{"formula": "Nb2Ni", "sg": "Fmmm", "xc": "PET-OMat-S (machine-learned potential)", "formation enthalpy [eV/atom]": -0.1}
{"formula": "TiS2O6", "sg": "P-3m1", "xc": "LDA", "volume per atom [Å³/atom]": 13}